First-principles data

crystal	space group	system	theory	remark	result
CdCrF6	R-3	Ga substituting for Cd, 1 in 4	LDA+U	-	net magnetic moment of the simulation cell (spin only) 9 μB; highest spin moment of any atom 2.283 μB
PdNi7	No. 225	neutral Ni_Pd defect, 32-atom cell	DFT-PBEsol	doubtful	net magnetic moment of the simulation cell (spin only) 19.04 μB
tristrontium silicate	No. 140	K_Sr defect (8-fold site), 1 in 12	r2SCAN+D3(BJ)-ATM	doubtful: the moment doesn't fit the electron count, so bands are partly filled on this k-mesh	net magnetic moment of the simulation cell (spin only) 0.766 μB; highest spin moment of any atom 0.345 μB
2H-molybdenum(IV) sulfide	-	Gd_Mo defect, 1 in 8	LDA+U+SOC	doubtful	net magnetic moment of the simulation cell (spin only) 8.99 μB; highest spin moment of any atom 6.929 μB; largest absolute orbital contribution to an atom's magnetic moment 0.056 μB
Hf2ZrS4Se2	No. 164	neutral Zr_i defect, 36-atom cell	r2SCAN+D3(BJ)	doubtful	net magnetic moment of the simulation cell (spin only) 0.445 μB; highest spin moment of any atom 0.044 μB
Ba3Hf2O7	No. 139	vanadium dopant on a hafnium site, 1 in 4	SCAN	doubtful	net magnetic moment of the simulation cell (spin only) 1 μB
Cs2Sr2AsSb	P4mm	neutral Cs vacancy (9-fold site), 24-atom cell	DFT-r2SCAN	-	net magnetic moment of the simulation cell (spin only) 0.927 μB; highest spin moment of any atom 0.092 μB
In3GaAs4	No. 156	Ge_Ga defect, 1 in 4	DFT-PBEsol	doubtful: the moment doesn't fit the electron count, so bands are partly filled on this k-mesh	net magnetic moment of the simulation cell (spin only) 0.660 μB; highest spin moment of any atom 0.103 μB
ScGa2AlN4	No. 6	Hf_Sc defect, 1 in 4	DFT-PBEsol	doubtful	net magnetic moment of the simulation cell (spin only) 0.512 μB; highest spin moment of any atom 0.068 μB
In4GaAl3N8	No. 8	neutral V_In defect (site 4 of 4), 32-atom cell	r2SCAN+D4	-	net magnetic moment of the simulation cell (spin only) 3 μB; highest spin moment of any atom 0.662 μB
rhombohedral indium sesquioxide	-	P_O defect, 1 in 18	PBEsol+D3	-	net magnetic moment of the simulation cell (spin only) 1.062 μB; highest spin moment of any atom 0.681 μB
Hf2ZrS2Se4	No. 156	neutral V_S defect (next to 3 Zr), 36-atom cell	rev-vdW-DF2	doubtful: the moment doesn't fit the electron count, so bands are partly filled on this k-mesh	net magnetic moment of the simulation cell (spin only) 1.778 μB; highest spin moment of any atom 0.252 μB
RaSnF6	R-3	neutral F vacancy, 24-atom cell	DFT-PBEsol	-	net magnetic moment of the simulation cell (spin only) 1 μB
Hf3SnS8	No. 10	La_Hf defect (site 1 of 2), 1 in 6	MS-B86bl	doubtful	net magnetic moment of the simulation cell (spin only) 0.333 μB; highest spin moment of any atom 0.053 μB
rock-salt potassium chloride	No. 225	O_Cl defect, 25% O	DFT-PBEsol	-	net magnetic moment of the simulation cell (spin only) 1 μB; highest spin moment of any atom 0.543 μB
Sc2S2BrI	Pmm2	Te substituting for Br, 1 in 4	rVV10	-	net magnetic moment of the simulation cell (spin only) 1 μB; highest spin moment of any atom 0.470 μB